First-principles data

compound  symmetry  system  method  remark  result
aminated m-HfO2(001) with 3.8 bridging NH2/nm² and 3.8 bridging OH/nm²  -  C atom (bonded to 3 H and N; one of 8 alike) of intact adsorbed Hf(NMe2)4, at a coverage of 0.95/nm²  r2SCAN+rVV10  the surface is metastable, as it has a lower form; at best metastable, as a reacted form is lower  shortest C–H bond length 1.09 angstrom; longest C–H bond 1.10 angstrom; d_C-N 1.46 angstrom; vertical offset Δz from the highest non-H atom of the pre-adsorption surface 2.4 angstrom
a single Ta adatom on Ni(111) under 1.5% of biaxial compression  -  -  RPBE  not checked against measurements  hopping barrier along the easiest diffusion direction 0.090 eV
2H-MoSe2  P63/mmc  Ce_Mo center  HSE06  less sure for a partly filled d or f shell; not checked against measurements  charge-state transition level (-1/0) referenced to the VBM 0.17 eV; charge-state transition level (-1/0) under the CBM 1.25 eV; charge-state transition level (-2/-1) referenced to the VBM 0.70 eV; charge-state transition level (-2/-1) under the CBM 0.72 eV
monoclinic HfO2(010) sandwiched between Mo(110) electrodes with 5.6 additional O atoms/nm²  -  O atom (bonded to 1 Hf at 1.97 Å and 2 Mo at 1.98 to 2.08 Å; 3.0 Å from the defect's centre; 1.3 Å outside the electrode's outer plane) at interstitial O (3.8 Å into the monoclinic HfO2(010) from the electrode's outer plane) in a stack  r2SCAN ΔSCF  atoms' shifts narrowly missed their lab check; one small model of the interface; includes a wider rearrangement of the stack; atoms move off their sites; the oxide's binding energies are probably too high  O 1s BE (vs. EF, calibrated to one measured line) 530.43 eV
the gas-phase dissociation AsCl2(NiPr2) → AsCl2 + NiPr2  -  -  PBE0-D3(BJ)//ωB97X-D3(BJ)  not checked against measurements  dissociation energy at 0 K 2.44 eV
a Si dangling bond (backed by two C and one O) near the interface of SiO2 on 3C-SiC(001)  -  0.8 Å into the 3C-SiC from interface 2  r²SCAN  one site in one model; shallow levels aren't counted  stable charge with the Fermi level at the VBM of 3C-SiC 1 e; stable charge with the Fermi level at the CBM of 3C-SiC 0.00 e
SiC  P63mc  wurtzite structure, in shear on (0001) along [2-1-10], other stresses relaxed  r²SCAN  this method missed its lab check  theoretical shear strength at the first true-stress peak 35.7 GPa; theoretical shear strength normalised by the shear modulus 0.215
alpha-GaN  -  nearest-neighbor Mn_Ga–F_i pair, charge -1, spin 2, about Cs symmetry, nucleus: Ga with 4 N at 1.89 to 1.96 Å, 3.22 Å from the atom with the most spin, mean of 2 alike  PBEsol on HSE06 geometries  -  nuclear quadrupole coupling constant (NQCC) of gallium-69 -12.6 MHz; N↑ − N↓ in the atom's Voronoi cell 0.011 electrons